Computed values

Nb8Pd (I4/mmm), neutral palladium-on-niobium antisite (8-fold site), Pd-rich limit, 27-atom supercell by PET-OMat-S (machine-learned potential) -> defect formation energy -0.33 eV
ScZr2Zn3 (P4/mmm), neutral zinc-site vacancy (next to 4 Sc and 4 Zr), relative to the pure elements, supercell of 24 atoms by r²SCAN+rVV10 -> defect formation energy 2.00 eV
CsKS (P4/nmm), neutral K vacancy, 24-atom cell, from the pure elements by PBEsol+D3(BJ) (remark: doubtful: it includes the strain energy of another functional's geometry) -> defect formation energy 2.90 eV
AgCu4Sn (F-43m), neutral copper-site vacancy, relative to the pure elements, supercell of 24 atoms by r²SCAN -> defect formation energy 0.85 eV
PtAlO4 (I41md), neutral Pt vacancy, 24-atom cell, from the pure elements by LDA (remark: doubtful: it includes the strain energy of another functional's geometry) -> defect formation energy 8.52 eV
Zn8SSe7 (R3m), neutral zinc-site vacancy (site 6 of 8), relative to the pure elements, supercell of 48 atoms by PET-OMat-S (machine-learned potential) -> defect formation energy 2.91 eV
CsCd4P3 (P4/mmm), neutral phosphorus-site vacancy (4-fold site), relative to the pure elements, supercell of 32 atoms by LDA (remark: doubtful: it includes the strain energy of another functional's geometry) -> defect formation energy 1.65 eV
C38-type MnAlGe, neutral manganese-site vacancy, relative to the pure elements, supercell of 24 atoms by PBEsol -> defect formation energy 0.83 eV
AuGa2Se4 (P-42m), neutral selenium-site vacancy, relative to the pure elements, supercell of 28 atoms by r²SCAN -> defect formation energy 1.24 eV
Ta3Pd (Pm-3n), neutral carbon interstitial, Pd-rich limit, 32-atom supercell by HSE06 (remark: doubtful: it includes the strain energy of another functional's geometry) -> defect formation energy 1.43 eV
Ga3AlN4 (Fmm2), neutral oxygen interstitial, relative to the pure elements, supercell of 32 atoms by r²SCAN -> defect formation energy 1.68 eV
Y2RuIn3 (P63/mmc), neutral Ru interstitial, 36-atom cell, from the pure elements by SG4 (remark: doubtful: it includes the strain energy of another functional's geometry) -> defect formation energy 1.97 eV
D019 Mg3Y (P63/mmc), neutral magnesium-site vacancy, Mg-rich limit, 24-atom supercell by r²SCAN -> defect formation energy 1.46 eV
CaRuIrSi2 (I-4m2), neutral silicon-on-ruthenium antisite, relative to the pure elements, supercell of 25 atoms by r²SCAN -> defect formation energy 2.20 eV
Ta2WVS8 (Imm2), neutral tantalum-site vacancy, relative to the pure elements, supercell of 24 atoms by r²SCAN+rVV10+SOC (remark: doubtful: it includes the strain energy of another functional's geometry) -> defect formation energy 5.78 eV
CeMnSi (P4/nmm), neutral manganese-on-silicon antisite, relative to the pure elements, supercell of 24 atoms by PET-OMat-S (machine-learned potential) -> defect formation energy 2.15 eV
Hf6O (R-3), neutral hydrogen interstitial, O-rich limit, 28-atom supercell by SevenNet-0 (machine-learned potential) -> defect formation energy -0.55 eV
HfPtPd2 (P4/mmm), neutral hafnium-on-platinum antisite, relative to the pure elements, supercell of 32 atoms by r²SCAN+D3(BJ)-ATM -> defect formation energy 2.93 eV
Pb5S3SeTe (Imm2), neutral interstitial selenium, relative to the pure elements, supercell of 30 atoms by PBEsol -> defect formation energy 1.16 eV
YScNb2Ge2 (P4mm), neutral hydrogen interstitial, relative to the pure elements, supercell of 24 atoms by SCAN (remark: doubtful: it includes the strain energy of another functional's geometry) -> defect formation energy -0.87 eV
Pd8Ge (I4/mmm), neutral germanium-on-palladium antisite (next to 2 Ge and 10 Pd), Pd-rich limit, 27-atom supercell by PET-OMAD-S (machine-learned potential) -> defect formation energy 0.13 eV
La2Cu4Ga3Sn (P-4m2), neutral Sn-on-Ga antisite (4-fold site), 30-atom cell, from the pure elements by PBEsol -> defect formation energy 0.04 eV
PtAgCu6 (P4/mmm), neutral Ag vacancy, 32-atom cell, from the pure elements by rev-vdW-DF2 (remark: doubtful: it includes the strain energy of another functional's geometry) -> defect formation energy 1.06 eV
Ru2IrCuAl4 (P4/mmm), neutral copper-on-ruthenium antisite (site 2 of 2), relative to the pure elements, supercell of 32 atoms by MACE-MPA-0 (machine-learned potential) -> defect formation energy 1.28 eV